First-principles data

Compound & Space group & Case & Theory & Result \\
\hline
BaAgSn2S6 & C2/c & 119Sn Mössbauer spectrum & r²SCAN+rVV10 & tin isomer shift referenced to SnO$_{2}$ or CaSnO$_{3}$ 1.35 mm/s; Mössbauer quadrupole splitting of tin -1.18 mm/s; EFG V$_{zz}$ (Sn) 13.4 ×10²¹ V/m²; EFG asymmetry (Sn) 0.63 \\
trigonal MnMg$_{2}$BaH$_{8}$ & P-3m1, #164 & - & HSE06 & theoretical min. direct gap 2.94 eV \\